Simulation summary

We ran PBEsol on a 4-atom Mo cluster on θ-TaN(0001), with a full layer of NH in the places of the next N (remark: an idealized termination; the same calculation in r2SCAN+rVV10 missed its lab check; reactions weren't searched for, so a lower one may exist) and found that its ΔE (surface-bond-breaking vs lowest-energy intact configuration) is -4.86 eV. When Al_5 on F-terminated TiN(111), F filling every site of the next N layer is calculated with r²SCAN+rVV10 (remark: an idealized termination; this method missed its lab check; reactions weren't searched for, so a lower one may exist), the ΔE (surface-bond-breaking vs lowest-energy intact configuration) is -4.76 eV. We ran r²SCAN+rVV10 on monolayer WS2 with an adsorbed Fe_3 cluster (remark: this method missed its lab check; reactions weren't searched for, so a lower one may exist) and found that its ΔE (surface-bond-breaking vs lowest-energy intact configuration) is -2.90 eV. When a 4-atom Mn cluster adsorbed on Si(111) whose top Si atoms each carry one CH3 is calculated with r²SCAN+rVV10 (remark: this method missed its lab check; reactions weren't searched for, so a lower one may exist), the ΔE (surface-bond-breaking vs lowest-energy intact configuration) is -2.74 eV. We ran r²SCAN+rVV10 on monolayer MoS2 with an adsorbed Re_3 cluster (remark: this method missed its lab check; reactions weren't searched for, so a lower one may exist) and found that its ΔE (surface-bond-breaking vs lowest-energy intact configuration) is -1.51 eV. When a 6-atom Ta cluster on α-cristobalite SiO2(101) with 2.4 OSiMe3 and 2.4 OH per nm² is calculated with r²SCAN+rVV10 (remark: this method missed its lab check; reactions weren't searched for, so a lower one may exist), the ΔE (surface-bond-breaking vs lowest-energy intact configuration) is -5.91 eV. When a 5-atom Zn cluster on Ru(0001), with a full layer of H in fcc hollows is calculated with r²SCAN+rVV10 (remark: this method missed its lab check; reactions weren't searched for, so a lower one may exist), the ΔE (surface-bond-breaking vs lowest-energy intact configuration) is -0.03 eV. We ran PBEsol on Mn cluster with 3 atoms on Ti(0001) (remark: the slab's magnetism may be an artefact; the same calculation in r2SCAN+rVV10 missed its lab check; reactions weren't searched for, so a lower one may exist) and found that its ΔE (surface-bond-breaking vs lowest-energy intact configuration) is -0.25 eV.